DFT results

| Formula | Symmetry | Method | Remark | Result |
|---|---|---|---|---|
| Cl1 Ga1 Te1(0 1 0) surface | Pnnm | r2SCAN+rVV10 | - | ionization energy 6.78 eV |
| Co1 Ga1 Ni3 | R3̄m | r2SCAN | - | net spin moment 0.52 μB per atom |
| Bi2 Mn1 O6 Sc1 | C2/c | r2SCAN | - | cutoff MFP giving half of the total lattice thermal conductivity at 300 K by the BTE with the r2SCAN meta-GGA 14.3 nm; fractional four-phonon contribution to the inverse lifetime of heat-carrying phonons at 300 K from Boltzmann transport theory at the r2SCAN level 14.0 % |
| Ag2 Cd1 Si1 Te4 | I4̄ | lattice dynamics at Γ (perturbation theory in HSE06+D3, with r2SCAN's k-mesh correction) | - | lowest optical phonon frequency at Γ 20 1/cm; highest Γ-point phonon frequency without LO–TO splitting 364 1/cm |
| Co2 In1 Tb2(0 4 1) surface | Cmmm | r2SCAN | - | E_surf 1.21 J/m2 |
| Ge2As2Te5 | P-3m1 | HSE06 | - | computed VBM–CBM gap 0.49 eV |
| alpha-PbO2-type zinc fluoride | - | derived from first-order quasi-harmonic phonons in HSE06 (with r2SCAN's k-mesh correction) | - | HSE06 mismatch in average coefficient of linear thermal expansion at 300 K against a target of 17 × 10⁻⁶/K 5.53 ppm/K |
| Be1 Cl4 Tl2 | P2₁/m | HSE06 | - | computed smallest direct gap 4.62 eV; computed band gap in the presence of spin-orbit coupling 4.29 eV |
| Sr2LaN2 | R-3m | r2SCAN | - | net spin moment 0.00 μB per atom |
| Bi3 S1 Se2 | P3̄m1 | r2SCAN+D4, with independent particles | - | k_film(193 nm) 1.34; film refractive index at 193 nm 0.90 |
| antiperovskite Nd₃InC(1 1 0) surface | - | r2SCAN | - | E_surf 1.05 J/m2 |
| B4 Be2 Zr3 | P6̄2m | r2SCAN | - | bandwidth of hyperbolic dispersion 0.00 eV; chroma in the L*a*b* color space 11; L* 68.4; color coordinate a* 11; b* component in CIE L*a*b* color space 1; smallest principal plasma frequency ħω_p 4.27 eV |
| Gd2 Mg1 O6 Pt1 | P2₁/c | r2SCAN | - | largest atom-resolved magnetic moment 6.85 Bohr magnetons; saturation magnetisation μ_0M_s 0.00 T; energetic preference for ferromagnetism over the lowest-lying alternative ordering -1 meV per magnetic atom |
| zinc-blende beryllium telluride | - | strained cells' stresses (r2SCAN+rVV10) | - | longitudinal elastic constant supplied to AMSET 118 GPa |
| Li1 N3 Si2 | Cmc2₁ | G₀W₀@r2SCAN | - | computed smallest direct gap from G₀W₀, neglecting the electron–hole interaction 7.89 eV |
| F6 In2 Mn1 | P1̄ | HSE06+D3 | the magnetic order is undecided | largest atom-resolved magnetic moment 4.16 Bohr magnetons; saturation magnetisation μ_0M_s 0.00 T; energetic preference for ferromagnetism over the lowest-lying alternative ordering -1 meV per magnetic atom |